{"formula": "Mn2NiAl3", "sg": "P4/mmm", "xc": "vdW-DF-cx", "electronic density of states near the Fermi level (within about 0.2 eV) [states/eV per atom]": 0.497, "spin polarization around the Fermi energy [%]": -30.32, "maximum local spin moment [μB]": 2.058}
{"formula": "Hf5Zn3", "sg": "P4/mmm", "case": "-1% biaxial strain in the (001) plane", "xc": "PBEsol", "electronic density of states near the Fermi level (within about 0.2 eV) [states/eV per atom]": 0.639, "average in-plane stress (σxx + σyy)/2 (tensile > 0) [GPa]": -0.739}
{"formula": "YHf2Al4", "sg": "I4/mmm", "case": "+1.6% biaxial strain in the (001) plane, other dimensions held", "xc": "r2SCAN", "remark": "doubtful: the average over energy may be far from the value at the Fermi level itself, and can even change the other way", "electronic density of states near the Fermi level (within about 0.2 eV) [states/eV per atom]": 0.706}
{"formula": "Sc4AsTe4", "sg": "C2/m", "xc": "HSEsol", "electronic density of states near the Fermi level (within about 0.2 eV) [states/eV per atom]": 0.249}
{"formula": "La4IrRh3Au2", "sg": "Cm", "case": "+2.25% uniaxial strain along [100], other dimensions held", "xc": "PBEsol", "electronic density of states near the Fermi level (within about 0.2 eV) [states/eV per atom]": 0.677, "strain energy Es [meV per atom]": 4.257, "stress along the uniaxial loading direction (positive for tension) [GPa]": 2.427}
{"formula": "LaAg2Pb2", "sg": "I4/mmm", "xc": "SCAN+rVV10", "electronic density of states near the Fermi level (within about 0.2 eV) [states/eV per atom]": 0.251}
{"formula": "TiNb3CN3", "sg": "P3m1", "case": "-3.6% uniaxial strain along [11-20], other dimensions held", "xc": "LDA", "electronic density of states near the Fermi level (within about 0.2 eV) [states/eV per atom]": 0.402}
{"formula": "MnFeCo3Ni3", "sg": "C2/m", "xc": "PBEsol", "electronic density of states near the Fermi level (within about 0.2 eV) [states/eV per atom]": 1.219, "spin polarization around the Fermi energy [%]": -8.72, "Voigt–Reuss–Hill shear modulus [GPa]": 107.9, "Hill-averaged Young's modulus [GPa]": 274.4, "maximum local spin moment [μB]": 2.705, "Hill-averaged Poisson ratio": 0.272}